1. Rh thermal ALD process [RhCl(PF3)2]2/O2 on Rh(100), doses: 10 Pa for 2 s then 100 Pa for 10 s, with 5 s purges: a mean-field microkinetic model on r2SCAN+rVV10//rev-vdW-DF2 (worse than guessing on published processes) (remark: this model missed its lab check; saturation is unsure, as dense layers rebuild the surface; no growth of Rh, with solid Rh2O3 favoured; that may be false, as this functional puts deposition too far uphill) net Rh growth per cycle (200 °C) 0.00 atoms/nm², net Rh growth per cycle (300 °C) 0.00 atoms/nm²
2. Rh(acac)3/purge/Al(CH3)3/purge/H2/purge sequence for thermal ALD of RhAl on Al/Rh-terminated RhAl(110), doses: 10 Pa for 2 s then 100 Pa for 10 s then 100 Pa for 10 s, with 5 s purges, acac: acetylacetonate: a mean-field microkinetic model on rev-vdW-DF2 (worse than guessing on published processes) (remark: this model missed its lab check; the model has no sink for the precursor's carbon, so any that stays limits growth; self-limited growth, off the film's composition) net Rh growth per cycle (400 °C) 0.25 atoms/nm²